formula & space group & system & method & tensile surface stress averaged over directions [N/m] \\
\hline
Hf$_{3}$Si & Pm-3m & (111) surface plane, outermost layer Hf$_{3}$Si, subsurface Hf$_{3}$Si & r2SCAN & 1.8 \\
Ni$_{6}$ZnAl$_{8}$ & R-3 & (10-10) surface plane, outermost layer Ni$_{6}$ZnAl$_{8}$, subsurface Ni$_{6}$ZnAl$_{8}$ & r2SCAN & 1.5 \\